First-principles data

BiScO3(010) (Cc) on top of InP(110) (F-43m) by r2SCAN+rVV10 with HSE06 band edges → valence offset (film less substrate) -2.11 eV, conduction offset (film less substrate) 0.0922 eV
Fdd2 Ba3P4(110) on Fm-3m PbS(100) by r2SCAN+rVV10 with HSE06 band edges → valence offset (film less substrate) -0.157 eV, conduction offset (film less substrate) 0.470 eV
K3OI(100) (Pm-3m) on top of CaS(100) (Fm-3m) by r2SCAN+rVV10 with HSE06 band edges → valence offset (film less substrate) 0.0508 eV, conduction offset (film less substrate) -0.990 eV
CdGeAs2(100) (I-42d) on top of AlN(0001)B (P63mc), fit 2 by r2SCAN+rVV10 with HSE06 band edges → valence offset (film less substrate) 2.53 eV, conduction offset (film less substrate) -2.66 eV
P42/nmc HfO2(001) on P63/mmc MoTe2(0001), fit 2 by r2SCAN+rVV10 with HSE06 band edges → valence offset (film less substrate) -3.75 eV, conduction offset (film less substrate) 1.34 eV
Pm-3m BaZrO3(110) on Pa-3 MgTe2(110) by r2SCAN+rVV10 with HSE06 band edges → valence offset (film less substrate) -2.39 eV, conduction offset (film less substrate) 0.549 eV
BaTiO3(110) (P4mm) on top of RuSi(110) (P213) by r2SCAN+rVV10 with HSE06 band edges → valence offset (film less substrate) -3.05 eV, conduction offset (film less substrate) -0.464 eV
Pa-3 PtP2(110) on P63/mmc MoSe2(0001), fit 2 by r2SCAN+rVV10 with HSE06 band edges → valence offset (film less substrate) 0.0155 eV, conduction offset (film less substrate) 0.372 eV
AlP(110) (F-43m) on top of CuGaSe2(110) (I-42d) by r2SCAN+rVV10 with HSE06 band edges → valence offset (film less substrate) -0.741 eV, conduction offset (film less substrate) 0.160 eV
YTaO4(010) (P2/c) on top of La2O3(0001) (P-3m1) by r2SCAN+rVV10 with HSE06 band edges → valence offset (film less substrate) -1.62 eV, conduction offset (film less substrate) -1.26 eV
SrS(100) (Fm-3m) on top of BaHfN2(001) (P4/nmm), fit 2 by r2SCAN+rVV10 with HSE06 band edges → valence offset (film less substrate) -2.06 eV, conduction offset (film less substrate) -0.786 eV
Cs2O(0001) (R-3m) on top of BaSnO3(100) (Pm-3m), fit 2 by r2SCAN+rVV10 with HSE06 band edges → valence offset (film less substrate) 2.22 eV, conduction offset (film less substrate) 1.91 eV
CdS(100) (F-43m) on top of Pb2ZrTiO6(110) (I4mm) [perovskite (100)] by r2SCAN+rVV10 with HSE06 band edges → valence offset (film less substrate) -0.248 eV
CdTe(110) (F-43m) on top of AlInAs2(112) (P-4m2) [zincblende (110)] by r2SCAN+rVV10 with HSE06 band edges → valence offset (film less substrate) -0.224 eV, conduction offset (film less substrate) -0.331 eV
Tm2O2S(01-11) (P-3m1) on top of InTaO4(010) (P2/c) by r2SCAN+rVV10 with HSE06 band edges (remark: 4f levels left out) → valence offset (film less substrate) 2.02 eV, conduction offset (film less substrate) 0.798 eV
Cc Cu2SiSe3(010) on C2221 Y3TaO7(100) by r2SCAN+rVV10 with HSE06 band edges → valence offset (film less substrate) 2.50 eV, conduction offset (film less substrate) -1.15 eV
SrO2(001) (I4/mmm) on top of BaTiO3(100) (Amm2) by r2SCAN+rVV10 with HSE06 band edges → valence offset (film less substrate) 0.811 eV, conduction offset (film less substrate) 2.00 eV
Fm-3m K2O(110) on P4mm BaTiO3(110), fit 3 by r2SCAN+rVV10 with HSE06 band edges → valence offset (film less substrate) 2.32 eV, conduction offset (film less substrate) 2.26 eV
F-43m BeTe(110) on Fm-3m MnS(100) by r2SCAN+rVV10 with HSE06 band edges → valence offset (film less substrate) 0.320 eV, conduction offset (film less substrate) -0.116 eV
CdS(11-20) (P63mc) on top of CaCN2(11-20) (R-3m) by r2SCAN+rVV10 with HSE06 band edges → valence offset (film less substrate) -0.0711 eV, conduction offset (film less substrate) -2.73 eV
BaGeF6(01-12) (R-3m) on top of MgNb2O6(010) (Pbcn) by r2SCAN+rVV10 with HSE06 band edges → valence offset (film less substrate) -2.06 eV, conduction offset (film less substrate) 1.31 eV
MgNb2O6(100) (Pbcn) on top of MoSe2(0001) (P63/mmc) by r2SCAN+rVV10 with HSE06 band edges → valence offset (film less substrate) -0.938 eV, conduction offset (film less substrate) 2.84 eV
Cm AlGa3N4(010) [wurtzite (11-20)] on Fm-3m KI(110) by r2SCAN+rVV10 with HSE06 band edges → valence offset (film less substrate) 0.332 eV, conduction offset (film less substrate) -0.647 eV
BaBiO3(20-1) (C2/m) on top of HfS2(0001) (P-3m1) by r2SCAN+rVV10 with HSE06 band edges → valence offset (film less substrate) 1.40 eV, conduction offset (film less substrate) 0.141 eV